Computed values

Task: estimate the PET-OMAD-S (machine-learned potential) result for Ti2SiGe (Pmmm).
Answer: wavenumber of the lowest-lying optical phonon at the Brillouin zone centre (negative if imaginary) 118.4 cm-1